Cu3 Hg1 Te4 (space group P-43m, no. 215) was studied in r2SCAN+rVV10, where its heat of formation equals 0.00 eV/atom.